According to DFT-r2SCAN, interstitial H in amorphous In-Ga-Zn oxide (In:Ga:Zn = 2:1:2) (charge +1, as a hydroxyl whose O is bonded to Zn at 2.03 Å, In at 2.15 Å, In at 2.29 Å, with the next O 1.61 Å from H) (remark: a learned potential made the glass; this method's wavenumbers just missed their lab check) has a ν_O-H (harmonic) of 2833 cm⁻¹, a d_O-H of 1.011 angstrom and a Bader charge on H of 0.63 e.

According to r2SCAN+rVV10, the band of the Si-O stretch of OH bonded to Si (mixed with the bend of OH bonded to Si; motion of the slab's own bonds; one mode per cell) at the reacting site before the step O-H* + O-Hf(NEtMe)3* → (O)2Hf(NEtMe)2* + HNEtMe (earlier: Hf(NEtMe)4 binds at O-H and loses NEtMe as HNEtMe) on OH-terminated amorphous SiO$_{2}$ (4.1 OH nm⁻²) (lateral cell size 1.5 nm²) (remark: not checked against measurements; one small patch, and a learned potential made the glass) has an IR intensity per cell with the field normal to the surface of 15 km/mol.

At the r2SCAN+rVV10 level, one Fe atom on free-standing monolayer h-BN with a Stone-Wales defect (where it lands from above) (remark: this method missed its lab check; the atom heals the defect) shows a z coordinate relative to the sheet's mid-plane of 1.87 angstrom.

According to DFT-r2SCAN, polar orthorhombic (Pca21) ZrO$_{2}$ with Te on 12.5% of the cation sites (zero external stress, one special quasi-random Zr$_{28}$Te$_{4}$O$_{64}$ cell, domain-wall-free switching with interchange of the spacer and polar layers) (remark: not checked against measurements) has an energy barrier to polarisation reversal, ΔE$_{b}$ of 74.6 meV per formula unit, a relative energy of the reversed state (initial state = 0, dopants not redistributed) of 6.7 meV per formula unit and a switched charge density along c divided by two (P$_{s}$) of 42.3 μC/cm2.